Simulation summary

Q: What does r2SCAN give for Hf1 Ir2 Ti1 in Cmcm, no. 63?
A: The interband ε2 (3 eV) is 18 and the interband ε2 (5 eV) is 13.

Task: estimate the r2SCAN result for Ru1 Sc1 Y2 in Pnma, no. 62.
Answer: interband ε2 (0.5 eV) 81, interband ε2 (0.75 eV) 53, interband ε2 (1 eV) 34, interband ε2 (1.25 eV) 23, interband ε2 (1.5 eV) 21 and interband ε2 (2 eV) 19

Q: What does r2SCAN+U give for CrBO3 in R-3c?
A: The mean spins with what they induce (Cr) is 3 μB.

Q: What does r2SCAN+U give for K1 O5 Ti1 U1 in C2/c, no. 15?
A: The electrons per atom (filled shells, K 3p) is 6.0, the band centre from the valence band top (filled shells, K 3p) is -12.07 eV, the electrons per atom (filled shells, U 6d) is 1.5, the band centre from the valence band top (filled shells, U 6d) is -3.87 eV, the electrons per atom (filled shells, U 5f) is 2.5 and the band centre from the valence band top (filled shells, U 5f) is -1.58 eV.

Task: estimate the r2SCAN+U result for UPu2F8 in C2/m.
Answer: volume 18.3 Å³/atom

Q: What does r2SCAN give for CuBC4N4 in P-43m?
A: The electron density of states mass is 12 m_e, the effective density of conduction states at 300 K is 1.1e+21 per cm³, the distance to the next conduction band is 0.00 eV, the hole mass is 6.5 m_e, the hole density of states mass is 20 m_e and the effective density of valence states at 300 K is 2.2e+21 per cm³.

Task: estimate the r2SCAN result for Cu1 Ga2 La1 Ru1 in P4/nmm, no. 129.
Answer: elastic constant (C11) 139 GPa, elastic constant (C12) 58.5 GPa, elastic constant (C13) 78.2 GPa, elastic constant (C33) 133 GPa, elastic constant (C44) 29.5 GPa and elastic constant (C66) 44.4 GPa

Q: What does r2SCAN give for Cs2PuTa3O12 in R-3m?
A: The volume is 16.4 Å³/atom.

Task: estimate the r2SCAN result for Ba2 La1 O6 Rh1 in C2/m, no. 12.
Answer: theoretical whole band gap of the insulating spin 2.97 eV

Task: estimate the r2SCAN result for B4 Mn2 Mo3 Ti1 in Amm2, no. 38.
Answer: electrons per atom (filled shells, B 2p) 2.6 and band centre from the Fermi level (filled shells, B 2p) -4.20 eV

Task: estimate the r2SCAN result for ScZr3Co2 in Pmc21.
Answer: states at the Fermi level per eV per atom of its element (Sc 3d) 0.86, states at the Fermi level per eV per atom of its element (Zr 4d) 0.93 and states at the Fermi level per eV per atom of its element (Co 3d) 0.48

Task: estimate the r2SCAN+rVV10 result for GaTeI in P21/c.
Answer: theoretical band gap 2.01 eV

Q: What does r2SCAN+rVV10 give for C5H5ClN2 in P21/c, no. 14?
A: The electron mass (along c) is 3.4 m_e, the electron mass (along b) is 16 m_e and the electron mass (normal to the bc plane) is 31 m_e.

Q: What does r2SCAN give for B6 V5 in Cmmm, no. 65?
A: The shear modulus is 249 GPa, the Young's modulus is 581 GPa, the Poisson ratio is 0.17, the density is 5.59 g/cm³, the hydrostatic bulk modulus is 290 GPa and the universal anisotropy index is 0.10.

Q: What does r2SCAN give for Pd1 Ru6 V5 in Immm, no. 71?
A: The site moments (Pd) is -0.09 μB.

Task: estimate the r2SCAN result for Al1 Rh3 Sc2 in Cmmm, no. 65.
Answer: unscreened plasma energy of free electrons 2.36 eV, least unscreened plasma energy over polarisations 2.31 eV, lowest plasmon 14.08 eV, plasmonic quality −ε1/ε2 at 633 nm 0.18, sunlight absorbed by an opaque piece 44 % and daylight through a 10 nm film 34 %